DFT results

Compound  Space group  Case  experiment  Method  Remark  Result
BeHgZn2Se4  R3m  -  -  PET-OMAD-S (machine-learned potential)  -  formation energy per atom -0.53 eV/atom
C7H3F2As  P21/m  -  -  r²SCAN+rVV10  -  calculated lowest direct bandgap 2.765 eV
tetragonal Sr2SnO4  P42/ncm  +1% [001] uniaxial strain  -  BEEF-vdW  -  strong-absorption onset (α = 10 μm⁻¹) 3.736 eV; power reflection coefficient at 589 nm 12.21 %; index of refraction n for 589 nm light 2.074; extinction coefficient k at 589 nm 0.000; index of refraction n for 193 nm light 2.206; extinction coefficient k at 193 nm 0.899
trigonal HgCuBrI  P3m1  -  -  PET-OMat-S (machine-learned potential)  -  incompressibility 21 GPa
cubic Nb3W5  Im-3m  under biaxial strain of -1.2% in the (001) plane  -  HSE06 hybrid DFT  -  calculated band gap 0.00 eV
trigonal Cd3Zn3SeTe5  P3m1  -  -  DFT (PBEsol)  -  formation energy per atom -0.39 eV/atom
orthorhombic Pt3Ge  Imma  -  -  SOGGA11  doubtful: it includes the strain energy of another functional's geometry  formation energy per atom -0.34 eV/atom
PbTaNbV2O11  R3m  +2% biaxial strain in the (0001) plane  -  PET-MAD-S 1.6 (machine-learned potential)  -  E_strained − E_unstrained 6.823 meV atom⁻¹; average in-plane stress (tensile positive) 3.596 GPa
rhombohedral KBe2BO3F2  R32  -  -  r2SCAN meta-GGA  -  formation energy per atom -3.07 eV/atom
tetragonal YbFeIn5  P4/mmm  -  -  r²SCAN+SOC  not the ground state; 4f moments left out  net magnetic moment μ 0.33 Bohr magnetons per atom
triclinic C9H8INO2S  P-1  under 3 GPa pressure  -  HSE06+D3(BJ)  -  calculated lowest direct bandgap 3.721 eV
trigonal InPbIO6  P312  -  -  r2SCAN meta-GGA  -  formation energy per atom -1.09 eV/atom
monoclinic Cs2InSb  P21/m  -1% [010] uniaxial strain  -  DFT (PBEsol)  doubtful: the gap is so narrow that the bands may be inverted  electron band mass 0.52 m_0
orthorhombic Hf2ZrGeS8  Cmmm  -  -  r2SCAN meta-GGA  -  formation energy per atom -1.26 eV/atom
tetragonal Cu3AsS4  -  under 1.5 GPa pressure  -  r2SCAN meta-GGA  -  median optical transition energy 1.722 eV
monoclinic MnS6F2  C2/m  in the ferromagnetic phase  -  PBEsol+U+SOC  -  net magnetic moment μ 0.56 Bohr magnetons per atom
orthorhombic AgAu  Pmma  -  Ag0.5Au0.5 (alloy, Fm-3m): formation enthalpy -0.95 kcal/mol (solid solution)  RPA@r²SCAN  -  formation energy per atom -0.05 eV/atom
C15 LaFe2  Fd-3m  -  -  r2SCAN meta-GGA  -  elastic constant C44 37.26 GPa; largest atomic spin magnetic moment 2.643 μ_B; ν (Hill average) 0.361; speed of sound (longitudinal, polycrystalline) 3.800 km/s; aggregate shear-wave velocity V_S 1.772 km/s; Debye temperature Θ_D from the average sound velocity 226.9 K
trigonal W2NbS2Se2Te2  P3m1  -  -  rev-vdW-DF2  -  cell volume per atom 21.9 Å^3/atom
CdS  P3m1  on the lattice of HgS  unstrained CdS (phase not stated): hole mass 0.8 m_e (weighted average)  WC  -  harmonic average of the effective mass of holes over crystal directions 0.296 m_0
tetragonal MgZn3Se4  P-4m2  -  -  r2SCAN meta-GGA  -  harmonic average of the effective mass of holes over crystal directions 0.355 m_0; modulus of rigidity (Hill average) 26.04 GPa; polycrystalline Young's modulus (Hill) 68.40 GPa; elastic constant C11 104.4 GPa; elastic constant C12 28.23 GPa
La2STeH2  P-3m1  -  -  GW (G0W0 from r²SCAN)  -  calculated band gap 3.09 eV
rhombohedral CsKInBi  R3m  -  -  RPA@r²SCAN  doubtful: it includes the strain energy of another functional's geometry  formation energy per atom -0.24 eV/atom
trigonal Rh2Au  P-3m1  -  -  r2SCAN meta-GGA  -  a-axis lattice constant 2.766 Å; c-axis lattice parameter 6.815 Å; crystallographic density D_x 14.81 g/cm3; mean nearest-neighbour (NN) spacing 2.671 Å